Simulation summary

AgS₂V [P6₃/mmc]; r2SCAN+rVV10; heat of formation -0.83 eV per atom
AlCuGe₂N₄ [Pc]; r2SCAN+rVV10; heat of formation -0.50 eV per atom
B₄YZr [P6/mmm]; DFT-r2SCAN; heat of formation -0.86 eV per atom
Sc4SeS4 [C2/m]; DFT-r2SCAN; heat of formation -2.12 eV per atom